With HSE06, we obtain for a neutral La-on-Pt antisite (site 1 of 3) in La2Pt4GeSi3 in P-4m2 (30-atom cell, from the pure elements) (remark: doubtful: it includes the strain energy of another functional's geometry) an energy of formation of 2.57 eV.